PET-OMat-S (machine-learned potential) run on CoNi3Cu2 (space group Pmn21) (remark: without LO-TO splitting) finished: top zone-centre optical mode = 287 cm^-1
DFT (r2SCAN) run on Y2ZrSb3 (space group I4/mmm), (100) surface, 8.5 Å film finished: mean NN distance = 2.947 Å, film thickness (nucleus to nucleus) = 6.844 Å, shortest interatomic distance = 2.834 Å